Calculated properties

* Y3Mg3IrPd2 (P-62m), (11-20) surface, ending in 2 Mg over IrPd2: r2SCAN work function 3.52 eV
* LaCo5 (Imma), (110) surface, ending in Co over LaCo2: r2SCAN work function 3.54 eV
* (100)-oriented AuCoBa₂N surface (No. 123), BaAu termination above BaCoN: r2SCAN work function 2.27 eV
* fluorite-type PtGa2 (Fm-3m), (100) surface, ending in half a plane of Pt over 2 Ga: r2SCAN work function 4.76 eV